DFT results

When an As-for-Zn substitution (As<sub>Zn</sub>) in zinc(II) oxide (net magnetization 1 μB (q = +2), 0 μB (q = +1)) is calculated with r²SCAN (remark: one charge is never the lowest (negative U); one vibration describes it poorly; from an extrapolated curve; such values missed their lab check), the Huang-Rhys parameter for charge state +2, from the relaxed geometry of charge state +1 is 29 and the Huang-Rhys parameter for charge state +1, from the relaxed geometry of charge state +2 is 36.

When an As-for-O substitution (As<sub>O</sub>) in c-indium sesquioxide (total magnetization (μB): 0 for q = +5, 1 for q = +4, metastable minimum for q = +5) is calculated with HSE06 (remark: it has rearranged away from the named sites; one charge is never the lowest (negative U); an unsure charge correction; one vibration describes it poorly; such values missed their lab check), the Huang-Rhys parameter for charge state +5, from the relaxed geometry of charge state +4 is 43, the effective mode energy in charge state +5, one-dimensional +5/+4 configuration coordinate is 36 meV and the effective mode energy in charge state +4, one-dimensional +5/+4 configuration coordinate is 29 meV.

We ran DD-r2SCAN on a defect pair of a P-for-Si substitution and a P-for-Si substitution (P<sub>Si</sub>–P<sub>Si</sub>) in alpha-quartz silicon dioxide (net magnetization 0 μB (q = +2), 1 μB (q = +1)) (remark: one charge is never the lowest (negative U); the pair isn't bound at some charges; one vibration describes it poorly; from an extrapolated curve; such values missed their lab check) and found that its Huang-Rhys parameter for charge state +1, from the relaxed geometry of charge state +2 is 110.

We ran DD-r2SCAN on a native P interstitial (P<sub>i</sub>) in indium(III) phosphide (net magnetization 0 μB (q = +3), 1 μB (q = +2)) (remark: one charge is never the lowest (negative U); one vibration describes it poorly; such values missed their lab check) and found that its Huang-Rhys parameter for charge state +3, from the relaxed geometry of charge state +2 is 27, its effective mode energy in charge state +3, one-dimensional +3/+2 configuration coordinate is 21 meV, its Huang-Rhys parameter for charge state +2, from the relaxed geometry of charge state +3 is 43, its effective mode energy in charge state +2, one-dimensional +3/+2 configuration coordinate is 17 meV and its spectral width of the emission at T = 0 K (e⁻ capture, initial q = +3) is 0.19 eV.

We ran HSE06 on a defect pair of a missing As atom and a C-for-As substitution (V<sub>As</sub>–C<sub>As</sub>) in gallium(III) arsenide (net magnetization 1 μB (q = +1), 0 μB (q = 0)) (remark: one charge is never the lowest (negative U); one vibration describes it poorly; from an extrapolated curve; such values missed their lab check) and found that its Huang-Rhys parameter for charge state +1, from the relaxed geometry of charge state 0 is 78.

When a N antisite on the B site (N<sub>B</sub>) in hexagonal boron nitride (net magnetization 0 μB (q = 0), 1 μB (q = -1)) is calculated with r²SCAN (remark: the same atoms are lower as another defect; one vibration describes it poorly; from an extrapolated curve; such values missed their lab check), the Huang-Rhys parameter for charge state -1, from the relaxed geometry of charge state 0 is 52.

We ran HISS on vanadium (V, which isn't a vacancy) on La's site in hexagonal La2O3 (space group P-3m1) (net spin 2 μB at charge 0 and 3 μB at charge -1) (remark: one vibration describes it poorly; from an extrapolated curve; such values missed their lab check) and found that its Huang-Rhys parameter for charge state -1, from the relaxed geometry of charge state 0 is 83.

We ran HSE06 on a S-for-O substitution (S<sub>O</sub>) in beta-gallia (O site surrounded by 3 Ga atoms averaging 1.91 Å away, m<sub>tot</sub>(q = +2) = 0 μB, m<sub>tot</sub>(q = +1) = 1 μB) (remark: a lower electronic state was found; one charge is never the lowest (negative U); one vibration describes it poorly; such values missed their lab check) and found that its Huang-Rhys parameter for charge state +2, from the relaxed geometry of charge state +1 is 42, its effective mode energy in charge state +2, one-dimensional +2/+1 configuration coordinate is 63 meV and its effective mode energy in charge state +1, one-dimensional +2/+1 configuration coordinate is 32 meV.

We ran r²SCAN on a defect pair of interstitial H and an Al substitutional (H<sub>i</sub>–Al<sub>C</sub>) in cubic diamond (carbon) (net magnetization 0 μB (q = 0), 1 μB (q = -1)) (remark: the pair isn't bound at some charges; one vibration describes it poorly; from an extrapolated curve; such values missed their lab check) and found that its Huang-Rhys parameter for charge state -1, from the relaxed geometry of charge state 0 is 23.

We ran HISS on a defect pair of interstitial H and a Ti-for-Si substitution (H<sub>i</sub>–Ti<sub>Si</sub>) in 4H-silicon carbide (quasi-cubic Si site, spin moment 0 μB in charge state +1 and 1 μB in charge state 0) (remark: one charge is never the lowest (negative U); one vibration describes it poorly; such values missed their lab check) and found that its Huang-Rhys parameter for charge state +1, from the relaxed geometry of charge state 0 is 16, its effective mode energy in charge state +1, one-dimensional +1/0 configuration coordinate is 41 meV, its Huang-Rhys parameter for charge state 0, from the relaxed geometry of charge state +1 is 18, its effective mode energy in charge state 0, one-dimensional +1/0 configuration coordinate is 34 meV, its spectral width of the emission at T = 0 K (e⁻ capture, initial q = +1) is 0.34 eV and its luminescence band width at 0 K for capture of a hole by the defect with charge 0 is 0.32 eV.

When a defect pair of interstitial H and a Mg-for-Hf substitution (H<sub>i</sub>–Mg<sub>Hf</sub>) in HZO (space group Pc) (net magnetization 0 μB (q = +1), 1 μB (q = 0)) is calculated with r²SCAN (remark: one charge is never the lowest (negative U); one vibration describes it poorly; from an extrapolated curve; such values missed their lab check), the Huang-Rhys parameter for charge state +1, from the relaxed geometry of charge state 0 is 30 and the Huang-Rhys parameter for charge state 0, from the relaxed geometry of charge state +1 is 120.

When Mg on Si's site next to interstitial H in beta-Si3N4 (space group P63/m) (net spin 1 μB at charge -2 and 0 μB at charge -3) is calculated with DD-r2SCAN (remark: one charge is never the lowest (negative U); it has rearranged away from the named sites; the pair isn't bound at some charges; one vibration describes it poorly; such values missed their lab check), the Huang-Rhys parameter for charge state -2, from the relaxed geometry of charge state -3 is 40, the effective mode energy in charge state -2, one-dimensional -2/-3 configuration coordinate is 53 meV, the Huang-Rhys parameter for charge state -3, from the relaxed geometry of charge state -2 is 19, the effective mode energy in charge state -3, one-dimensional -2/-3 configuration coordinate is 100 meV, the spectral width of the emission at T = 0 K (e⁻ capture, initial q = -2) is 0.46 eV and the luminescence band width at 0 K for capture of a hole by the defect with charge -3 is 0.62 eV.